Simulation summary

crystal, case, theory, remark, energy relative to the monoclinic film [meV per formula unit]
"strontium-doped ZrO2, antipolar orthorhombic phase (Pbca), 6.25% of cation sites doped, 3.12% of oxygen sites vacant as compensation", "in-plane lattice fixed to the polar phase's (111) plane at +2% biaxial strain, most stable orientation of this phase, one Zr30Sr2O62 special quasirandom structure", DFT (LDA), not checked against measurements, -26.9